First-principles data

compound	symmetry	system	method	result
C1 Hf3 O2	I4/mmm	-	PBEsol	N(E) within ~0.2 eV of E_F 0.407 states/eV per atom; bare in-plane plasma frequency ω_p,ab 7.850 eV
Ag1 Sr2	Pnnm	P = 1 GPa	LDA (VWN)	N(E) within ~0.2 eV of E_F 0.677 states/eV per atom
Se1 Te1 Zr1	P-3m1	-	BEEF-vdW	N(E) within ~0.2 eV of E_F 0.270 states/eV per atom
B2 Ni1 Ti2	P4/mbm	-	rMS-RPBEl	N(E) within ~0.2 eV of E_F 0.581 states/eV per atom
Ge1 Mn2	P63/mmc	(0001)-plane biaxial strain: -1%	WC	N(E) within ~0.2 eV of E_F 0.964 states/eV per atom; spin polarization near E_F -28.31 %; max. atomic spin moment m_s 2.544 μ_B
Nb3 V1	Fm-3m	fixed TiNb3 cell	vdW-DF-cx	N(E) within ~0.2 eV of E_F 1.642 states/eV per atom; average band velocity magnitude at E_F 4.301 10⁵ m/s
Al2 Mo3 Nb3	Pmm2	-	r2SCAN+D3(BJ)+SOC	N(E) within ~0.2 eV of E_F 0.877 states/eV per atom
HfTiSi	P4/nmm	+2.4% uniaxial strain along [110]	r2SCAN+SOC	N(E) within ~0.2 eV of E_F 0.770 states/eV per atom; strain energy 6.313 meV per atom; σ_uniaxial (tensile > 0) 5.053 GPa